oxygen vacancy in amorphous InGaZnO4, averaged across samples | HSE (remark: a learned potential made the glass; not checked against measurements) | long-range E_m from the lowest-energy site in the +2 charge state: 1.42 eV